Computed values

reaction Si2Cl6* → 2 SiCl3* on Si-terminated C54-TiSi2(111) precovered with 3.7 N(CH3)2 per nm², supercell area of 1.36 nm²
functional: harmonic transition-state theory on RPBE//rev-vdW-DF2
remark: only an estimate, as no saddle converged; may be too fast, as any rise to the separated fragments isn't counted; the reactant is unbound in this method, so this means little
log10 of the forward rate coefficient in s⁻¹ at 200 °C: -10.1
log10 of the forward rate coefficient in s⁻¹ at 300 °C: -5.7
log10 of the forward rate coefficient in s⁻¹ at 400 °C: -2.7

aluminium nitride, P replacing Al, total magnetization (μB): 0 for q = 0, 1 for q = -1
functional: DD-r²SCAN
remark: one charge is never the lowest (negative U); the carrier changes its orbital on the way; from an extrapolated curve; such barriers missed their lab check, and real ones can be far lower
height of the crossing point above the initial-state minimum in the configuration coordinate diagram, electron capture at q = 0: 0.08 eV

β-carborundum, W replacing Si, 3C polytype, charge +1, spin 1/2, about D2d symmetry, nucleus: Si with 4 C at 1.88 to 1.89 Å, 6.18 Å from the atom with the most spin, mean of 8 alike
functional: DD-PBE0 on HSE06 geometries
remark: the isotropic part lacks core polarization
isotropic hyperfine constant a(²⁹Si): -2.24 MHz
²⁹Si anisotropic hyperfine parameter b (with A∥ = a + 2b): -0.16 MHz

hydroxylated α-cristobalite SiO2(101) (single silanols, 4.9 OH/nm²), reaction O-Pd(acac)* + H2 → O-PdH* + Hacac (co-reactant's ligand exchange; following O-H* + Pd(acac)2 → O-Pd(acac)* + Hacac; the grafted Pd is bonded to one O and one OH of the surface), cell area 1.63 nm²
functional: RPBE//r²SCAN+rVV10
remark: not checked against measurements
adsorption energy prior to reaction (negative values indicate binding): 0.07 eV
reaction energy with reactants and products at infinite separation: 0.52 eV
ΔE_rxn from separated reactants to products still adsorbed on the surface: 0.46 eV
ΔE_des (gaseous product): 0.06 eV

a-In–Ga–Zn–O with cation ratio In:Ga:Zn = 3:2:1, 24 Ga atoms, sample 5, generated by quenching, no defect introduced
functional: r²SCAN with semicore states
remark: such values missed their lab check; a learned potential made the glass
mean absolute C_Q(⁷¹Ga) (all sites): 15.7 MHz
mean abs(C_Q) of ⁷¹Ga (17 sites, Ga–O CN = 4): 14.3 MHz
mean abs(C_Q) of ⁷¹Ga (5 sites, Ga–O CN = 5): 20.5 MHz

reaction Ir(acac)3* + H* → Ir(acac)2* + Hacac* on Ir(211) precovered with 5.5 H per nm², 1.82 nm² cell, Hacac: acetylacetone (enol), acac: acetylacetonate
functional: harmonic transition-state theory on RPBE//rev-vdW-DF2
remark: the barrier may be too high, as the path starts above the reactants' lowest state; the path may rise further; only an estimate, as no saddle converged; may be too fast, as any rise to the separated fragments isn't counted
log10 of the site-normalized forward rate constant in s⁻¹ at unit coverages, 200 °C: -18.7
log10 of the site-normalized forward rate constant in s⁻¹ at unit coverages, 300 °C: -13.5
log10 of the site-normalized forward rate constant in s⁻¹ at unit coverages, 400 °C: -9.7

TaN (P-6m2), free-standing 3.03 nm thick (0001) film, 21 atomic layers, both faces Ta-terminated
functional: r2SCAN meta-GGA
remark: magnetic here, unlike the bulk, perhaps spuriously; functionals differ widely on its moments; another spin state competes
largest local magnetic moment on any atom: 0.21 Bohr magnetons
minimum atomic magnetic moment m_min (negative when opposite to the largest moment): 0.00 Bohr magnetons
net total of the atom-resolved magnetic moments (21-atom cell): 0.44 Bohr magnetons

NH3-promoted aqueous Ge-Ge hydrolysis in germanium modeled as the Ge(OH)3-GeH3 cluster, associative pathway, 3 additional explicit waters, etchant concentration 1 mol/L
functional: PBE0-D3(BJ)/SMD//B3LYP-D4
remark: this method missed its lab check
ΔG of the product complex vs. separated reactants (25 °C): 37.2 kJ/mol

amorphous In-Ga-Zn oxide (In:Ga:Zn = 1:1:2), Zn atom (neighbours O at 1.97, 2.03, 2.03, 2.12 and 2.31 Å; nearest metal Zn at 2.99 Å; 2.79 Å from the defect) at an O vacancy (charge +2; the missing O was bonded to 4 In; nearest metals In at 2.3 Å, In at 2.4 Å, In at 2.4 Å, Zn at 2.8 Å and In at 3.3 Å)
functional: r2SCAN meta-GGA
remark: not checked against measurements; a learned potential made the glass; includes a lasting rearrangement of the glass; without the cell's charged background, about 0.2 eV higher per unit of positive charge; with the core hole its sign may differ
initial-state ΔBE(Zn 1s) vs. the Zn mean in the defect-free film: 0.24 eV
initial-state contribution to the Zn 1s binding energy shift, referenced to the same atom with no defect present: -0.39 eV

Ta2C (P-3m1), dissolved Os, rich limits set by the pure elements or spontaneous vacancies, ignoring other compounds
functional: r2SCAN meta-GGA
remark: not checked against measurements; a lower, disordered structure isn't counted; this route is in doubt
equilibrium activation energy for diffusion by the interstitial mechanism, relative to its most stable site (Ta-rich limit): 7.83 eV
equilibrium activation energy for diffusion by the interstitial mechanism, relative to its most stable site (C-rich limit): 8.93 eV

clean GaN(11-20), reaction AsH3(g) → AsH2* + H* (dissociative adsorption; AsH2 goes to the Ga atom and H to the N atom) at two bonded surface atoms (bare Ga and bare N), 1.14 nm² cell
functional: r²SCAN+rVV10
change in the supercell dipole moment along the outward surface normal from the pre-reaction surface to the TS: -0.09 e Å
dipole change Δp along the outward normal, adsorbed products vs. surface before the step: -0.12 e Å

titanium aluminum carbide Ti2AlC (P6_3/mmc), vacancy-mediated migration of Li, substituting for Al, as a complex with a vacant Al site
functional: r2SCAN meta-GGA
remark: a structure wasn't relaxed in its final electronic state
m_Li at the TS: 0.14 Bohr magnetons
relaxation volume at the saddle point: 4.8 Å^3
minimum Li-Ti distance at the transition state: 2.93 Å
minimum Li-Al distance at the transition state: 3.02 Å

additional Sb atom in phosphosilicate glass (PSG) containing one P atom for every eight Si atoms, defect charge +1, EF at mid-gap, mean over cells (lowest-energy site in each)
functional: r²SCAN+rVV10 on r²SCAN geometries
remark: not checked against measurements; the glass is a bond-switching model
insertion energy relative to bulk Sb: 2.44 eV
solution energy referenced to the isolated Sb atom: -0.36 eV

reaction NH3* → NH2* + H* on η2-CuAl(001)
functional: non-spin-polarized r²SCAN+rVV10//rev-vdW-DF2 in VASP
remark: the same calculation in rev-vdW-DF2 missed its lab check; these minima needn't be the lowest
forward energy barrier measured from the nearest reactant-side minimum along the reaction path: 1.187 eV
intrinsic reverse barrier from the local minimum adjoining the transition state on the product side: 0.750 eV

a single O adatom on Rh(111)
functional: GGA-PBEsol
remark: not checked against measurements
Eb of the adatom relative to the free atom (negative = bound): -5.620 eV

first intermediate in the aqueous cleavage of the Si-P bond of SiH2(OH)-PH2 (a cluster model of phosphorus-doped silicon) by water (helped by NH3), 3 further explicit waters, etchant at 1 mol/L, associative path; at this point: adduct
functional: B3LYP-D4/C-PCM
Si–P_LG distance (LG: leaving group): 2.460 Å

a 5-atom Mg cluster on bare rutile TiO2(110), lowest heaped or upright form
functional: r²SCAN+rVV10
remark: depends on the slab's thickness
shortest Mg-Mg distance in the cluster: 2.93 Å
shortest interatomic distance to O in the surface: 2.01 Å
net Hirshfeld spin moment of the cluster: 0.0 Bohr magnetons
adhesion energy relative to the free cluster frozen in its supported geometry (positive = bound): 10.00 eV

non-crystalline Ga-Zn oxide of metal composition Ga:Zn = 1:1, Zn atom (bonded to 4 O at 1.89 to 2.06 Å), sample 8, generated by quenching, no defect introduced
functional: r²SCAN with semicore states
remark: such values missed their lab check; a learned potential made the glass
⁶⁷Zn quadrupole coupling C_Q (eQV_zz/h): 16.5 MHz

SiH2I adsorbed on Si-terminated Mo3Si(110) precovered with 14.8 F per nm², 1.35 nm² cell
functional: optB88-vdW//rev-vdW-DF2
remark: the same calculation in rev-vdW-DF2 missed its lab check on clean surfaces; the surface itself rearranges; the layer rearranges into a lower form than its reference; an adsorbed state may be short-lived; the layer has a lower arrangement that the search missed; may include a further rebuilding of the surface; the clean surface was searched harder than the layer
E_ads − E_ads(clean surface), positive if weaker: 1.44 eV

the aqueous cleavage of the Si-O bond of Si(OSiH3)(CH3)2-OSiH3 (a cluster model of a low-k organosilicate) by HF with H3PO4, 3 further explicit waters, etchant at 1 mol/L, its parts already together, associative path
functional: PBE0-D3(BJ)/SMD//B3LYP-D4
remark: this method missed its lab check
Gibbs free energy barrier at 25 °C (largest rise from the reactants or any preceding minimum): 88.3 kJ/mol
log10 of the per-bond transition state theory rate in s⁻¹ at 25 °C with 1 M preformed etchant complex: -2.7

dissociation of adsorbed CH3CH(CH3)OH into adsorbed CH3C(CH3)OH and H on F-precovered Mo(110) (10.7 F atoms per nm²), supercell area of 1.12 nm²
functional: harmonic transition-state theory on r²SCAN+rVV10//rev-vdW-DF2
remark: the same calculation in rev-vdW-DF2 missed its lab check on clean surfaces' barriers; the layer has a lower arrangement that the search missed; the barrier may be too high, as the path starts above the reactants' lowest state; the barrier may be too low, as DFT didn't follow the whole path; may be too fast, as any rise to the separated fragments isn't counted
log10 of the forward rate coefficient in s⁻¹ at 200 °C: -2.0
log10 of the forward rate coefficient in s⁻¹ at 300 °C: 0.7
log10 of the forward rate coefficient in s⁻¹ at 400 °C: 2.6

reaction AlH2(MeCp)* → AlH2* + (MeCp)* on Al-terminated D023-ZrAl3(110)
functional: r²SCAN+rVV10//rev-vdW-DF2
remark: this method puts whole depositions too far uphill
ΔE_rxn (species adsorbed separately): 0.50 eV

uncovered monoclinic HfO2(-111), reaction WF5* → WF4* + F* (further dissociation; following WF6 → WF5* + F*; the grafted W is bonded to two O of the surface), 1.31 nm² supercell
functional: ωB97M-V//r²SCAN+rVV10
remark: not checked against measurements
reaction energy (ΔE_rxn): -0.84 eV
best-site reaction energy to the product, among the sites sampled: -1.95 eV

monoclinic zirconium(IV) oxide (P2_1/c), Ca replacing Zr next to Ge replacing Zr, charge -2, atom: Ge with 6 O at 1.82 to 2.08 Å, part of the defect
functional: r2SCAN meta-GGA
ground-state partial charge on germanium from Bader analysis: 2.48 e